Simulation summary

Li2RhIr [P-6m2]
functional: r²SCAN+rVV10
calculated band gap: 0.00 eV

Nb3S4 [P6_3/m, no. 176]
functional: DFT-r2SCAN
calculated band gap: 0.00 eV
measured: band gap 0 eV (a metal, no gap)

BaY5P4 [P-3m1, no. 164]
functional: r²SCAN+rVV10
calculated band gap: 0.00 eV

CoNi5H3 [P31m, no. 157]
functional: DFT-r2SCAN
calculated band gap: 0.00 eV

Hf2(CN2)N2 [P-3m1, no. 164]
functional: DD-r²SCANH with spin-orbit coupling
calculated band gap: 3.92 eV

Ba6CeO8 [Fm-3m]
functional: DFT-HSE06
calculated band gap: 4.15 eV

KMgAlP2 [P3m1, no. 156]
functional: DFT-HSE06
calculated band gap: 2.09 eV

Se3S [P3_121, no. 152]
functional: DFT-HSE06
calculated band gap: 1.91 eV

Ba2Fe4OS5 [Pmm2, no. 25]
functional: DFT-r2SCAN
calculated band gap: 0.37 eV

TlSbO2 [C2/c, no. 15]
functional: DD-RSH-CAM with spin-orbit coupling
calculated band gap: 2.18 eV

VBO4 [C2221]
functional: DFT-HSE06
calculated band gap: 4.31 eV

OsTc5N3 [R3m]
functional: DFT-HSE06
calculated band gap: 0.00 eV

rock salt cadmium(II) sulfide
functional: DFT-HSE06
calculated band gap: 1.23 eV
measured: CdS (phase not stated): band gap 2.42 eV (direct, bulk)

cubic barium chloride [Fm-3m, no. 225]
functional: DFT-HSE06
calculated band gap: 6.92 eV

Cs2SnTe3 [C2/m, no. 12]
functional: DFT-HSE06
calculated band gap: 1.59 eV

CsKAs [R-3m]
functional: DFT-r2SCAN
calculated band gap: 0.37 eV

TaNb2HO3 [P4/mmm, no. 123]
functional: DFT-r2SCAN
calculated band gap: 0.00 eV

PtBe4Al [P6_3mc, no. 186]
functional: DFT-r2SCAN
calculated band gap: 0.00 eV

barium pernitride (BaN2) [Pbcn, no. 60]
functional: DFT-r2SCAN
calculated band gap: 0.00 eV

YScSi2O4N2 [P-1, no. 2]
functional: DFT-HSE06
calculated band gap: 5.80 eV

As2TeO8 [C2/m, no. 12]
functional: vdW-DF3-opt2
calculated band gap: 0.80 eV

(NO2)(SO3F) [R3m, no. 160]
functional: DFT-HSE06
calculated band gap: 2.98 eV

PbTa2O6 [Pnma]
functional: DFT-HSE06
calculated band gap: 3.90 eV

TiV6O8 [I-42m, no. 121]
functional: r²SCAN+U
calculated band gap: 1.03 eV